Compound; Symmetry; Functional; Remark; Result
CoIrGe2; #4; r2SCAN meta-GGA; -; "ρ 11.92 g/cm^3; average nearest-neighbor distance 2.343 angstrom; average distance from Co to its 13 nearest neighbors 2.737 angstrom; average distance from Ir to its 13 nearest neighbors 2.760 angstrom"
Mn4Rh8AlSi3; Pm-3m; DFT (PBEsol); -; "ρ 9.215 g/cm^3; average nearest-neighbor distance 2.551 angstrom; a 5.925 angstrom; average distance from Al to its 8 nearest neighbors 2.594 angstrom; average distance from Si to its 8 nearest neighbors 2.556 angstrom"
AuCu4MgZn3; Fmm2; r2SCAN meta-GGA; -; "ρ 9.125 g/cm^3; average nearest-neighbor distance 2.573 angstrom; a 3.791 angstrom; b 11.28 angstrom; lattice parameter c 11.43 angstrom; average distance from Zn to its 12 nearest neighbors 2.685 angstrom"
W2Co2Cu3Ni; #69; r2SCAN meta-GGA; -; "ρ 12.58 g/cm^3; average nearest-neighbor distance 2.442 angstrom; a 6.737 angstrom; b 7.074 angstrom; lattice parameter c 8.144 angstrom; average distance from Co to its 12 nearest neighbors 2.594 angstrom"
MoWFe4Pt6; #139; r2SCAN meta-GGA; -; "ρ 16.12 g/cm^3; average nearest-neighbor distance 2.704 angstrom; a 3.864 angstrom; lattice parameter c 23.10 angstrom; average distance from Mo to its 12 nearest neighbors 2.762 angstrom; average distance from W to its 12 nearest neighbors 2.762 angstrom"
Nb3VW3; Cm; DFT (PBEsol); -; "ρ 13.06 g/cm^3; average nearest-neighbor distance 2.693 angstrom; average distance from V to its 8 nearest neighbors 2.742 angstrom; average distance from Nb to its 8 nearest neighbors 2.763 angstrom"
Pb8Se3Te2S3; #10; r2SCAN meta-GGA; -; "ρ 7.800 g/cm^3; average nearest-neighbor distance 3.056 angstrom; a 8.760 angstrom; b 6.236 angstrom; lattice parameter c 9.785 angstrom; ∠(a, c) of the conventional cell 116.5 °"
Ag3Hg2In3Se8; #81; r2SCAN meta-GGA; -; "ρ 6.210 g/cm^3; average nearest-neighbor distance 2.626 angstrom; a 6.156 angstrom; lattice parameter c 12.00 angstrom; average distance from Se to its 4 nearest neighbors 2.644 angstrom"
SrCa5HfO8; #71; r2SCAN meta-GGA; -; "ρ 4.388 g/cm^3; average nearest-neighbor distance 2.259 angstrom; a 6.752 angstrom; b 6.898 angstrom; lattice parameter c 9.660 angstrom; average distance from Sr to its 6 nearest neighbors 2.480 angstrom"
Ni4Au2Cu2Ag; #8; r2SCAN meta-GGA; -; "ρ 12.25 g/cm^3; average nearest-neighbor distance 2.580 angstrom; a 8.344 angstrom; b 3.698 angstrom; lattice parameter c 7.962 angstrom; ∠(a, c) of the conventional cell 107.6 °"
TaNbNi8Al2; P-4m2; r2SCAN meta-GGA; -; "ρ 9.086 g/cm^3; average nearest-neighbor distance 2.471 angstrom; average distance from Nb to its 16 nearest neighbors 2.784 angstrom; average distance from Ta to its 16 nearest neighbors 2.775 angstrom"
HfZr3Ni6; Cm; r2SCAN meta-GGA; -; "ρ 8.851 g/cm^3; average nearest-neighbor distance 2.451 angstrom; a 8.530 angstrom; b 4.940 angstrom; lattice parameter c 7.163 angstrom; ∠(a, c) of the conventional cell 90.18 °"
SnGe2SiSe7S; #1; HSE06 hybrid DFT; -; "ρ 4.205 g/cm^3; average nearest-neighbor distance 2.310 angstrom; a 5.995 angstrom; b 6.026 angstrom; lattice parameter c 9.586 angstrom; average distance from Se to its 2 nearest neighbors 2.388 angstrom"
Y3ScAl2N6; #12; HSE06 hybrid DFT; -; "ρ 5.082 g/cm^3; average nearest-neighbor distance 2.151 angstrom; a 16.66 angstrom; b 3.197 angstrom; lattice parameter c 5.791 angstrom; ∠(a, c) of the conventional cell 107.7 °"
Y8CoAgAu; Cm; r2SCAN meta-GGA; -; "ρ 6.098 g/cm^3; average nearest-neighbor distance 2.865 angstrom; a 17.45 angstrom; b 5.190 angstrom; lattice parameter c 6.766 angstrom; ∠(a, c) of the conventional cell 107.2 °"
BaAg2GeSe2S2; #42; r2SCAN meta-GGA; -; "ρ 5.323 g/cm^3; average nearest-neighbor distance 2.500 angstrom; a 9.783 angstrom; b 10.00 angstrom; lattice parameter c 8.261 angstrom; mean nearest-neighbour (NN) separation for sulfur 2.219 angstrom"
CsAgRuBr5Cl; #1; DFT (PBEsol); -; "ρ 4.109 g/cm^3; average nearest-neighbor distance 2.556 angstrom; a 6.727 angstrom; b 6.767 angstrom; lattice parameter c 7.879 angstrom; mean nearest-neighbour (NN) separation for chlorine 2.322 angstrom"
Sr2Ag4Te3S; #38; HSE06 hybrid DFT; -; "ρ 6.396 g/cm^3; average nearest-neighbor distance 2.904 angstrom; b 5.875 angstrom; lattice parameter c 14.73 angstrom; average distance from Te to its 4 nearest neighbors 2.903 angstrom; average distance from S to its 4 nearest neighbors 2.711 angstrom"
Pt3TeSe5; Cm; r2SCAN+D3(BJ); -; "ρ 9.492 g/cm^3; average nearest-neighbor distance 2.530 angstrom; a 12.26 angstrom; b 3.790 angstrom; lattice parameter c 8.396 angstrom; ∠(a, c) of the conventional cell 96.45 °"
Ir8Ni; #71; r2SCAN meta-GGA; -; "ρ 21.23 g/cm^3; average nearest-neighbor distance 2.690 angstrom; average distance from Ni to its 12 nearest neighbors 2.699 angstrom"
Cd3Zn3Te3SSe2; #8; HSE06 hybrid DFT; -; "ρ 5.431 g/cm^3; average nearest-neighbor distance 2.566 angstrom; a 18.64 angstrom; b 4.291 angstrom; lattice parameter c 8.690 angstrom; ∠(a, c) of the conventional cell 103.2 °"
CrMoFe8Rh2; #115; r2SCAN meta-GGA; doubtful; "ρ 8.601 g/cm^3; average nearest-neighbor distance 2.511 angstrom; average distance from Cr to its 16 nearest neighbors 2.832 angstrom; average distance from Mo to its 16 nearest neighbors 2.836 angstrom"
La4InGa3O12; #2; HSE06 hybrid DFT; -; "ρ 7.166 g/cm^3; average nearest-neighbor distance 2.071 angstrom; a 5.560 angstrom; b 5.633 angstrom; lattice parameter c 7.928 angstrom; average distance from In to its 6 nearest neighbors 2.133 angstrom"
Nb3MoAs6; #8; r2SCAN meta-GGA; -; "ρ 7.271 g/cm^3; average nearest-neighbor distance 2.552 angstrom; a 13.69 angstrom; b 3.349 angstrom; lattice parameter c 9.909 angstrom; ∠(a, c) of the conventional cell 124.1 °"
Hf2Nb2CoNiGe4; #8; r2SCAN meta-GGA; -; "ρ 10.11 g/cm^3; average nearest-neighbor distance 2.444 angstrom; a 9.552 angstrom; b 3.920 angstrom; lattice parameter c 9.430 angstrom; ∠(a, c) of the conventional cell 117.7 °"
NbV3O8; #12; r2SCAN meta-GGA; -; "ρ 4.147 g/cm^3; average nearest-neighbor distance 1.783 angstrom; a 8.416 angstrom; b 5.752 angstrom; lattice parameter c 6.183 angstrom; ∠(a, c) of the conventional cell 90.73 °"
CsRbLi2Br4; #44; DFT (PBEsol); -; "ρ 3.595 g/cm^3; average nearest-neighbor distance 2.759 angstrom; a 4.306 angstrom; b 7.502 angstrom; lattice parameter c 15.78 angstrom; average distance from Rb to its 16 nearest neighbors 3.954 angstrom"
NaAgPbSe2; #13; HSE06 hybrid DFT; -; "ρ 5.872 g/cm^3; average nearest-neighbor distance 2.659 angstrom; a 7.277 angstrom; b 5.001 angstrom; lattice parameter c 7.848 angstrom; ∠(a, c) of the conventional cell 100.8 °"
U2Pt2Sn; #127; DFT (PBEsol); -; "ρ 15.44 g/cm^3; average nearest-neighbor distance 2.841 angstrom; a 7.624 angstrom; lattice parameter c 3.646 angstrom; average distance from Pt to its 9 nearest neighbors 2.914 angstrom"
Ir6Rh6TiAl3; #42; r2SCAN meta-GGA; -; "ρ 14.16 g/cm^3; average nearest-neighbor distance 2.676 angstrom; a 7.627 angstrom; b 7.637 angstrom; lattice parameter c 15.30 angstrom; average distance from Al to its 12 nearest neighbors 2.699 angstrom"
In2BiSbO4; P2/m; r2SCAN meta-GGA; -; "ρ 7.931 g/cm^3; average nearest-neighbor distance 2.230 angstrom; average distance from Bi to its 2 nearest neighbors 2.359 angstrom; average distance from Sb to its 2 nearest neighbors 2.297 angstrom"
LaGd2Al3F18; #71; DFT (PBEsol); -; "ρ 3.636 g/cm^3; average nearest-neighbor distance 1.864 angstrom; a 5.729 angstrom; b 8.112 angstrom; lattice parameter c 17.22 angstrom; average distance from La to its 6 nearest neighbors 2.296 angstrom"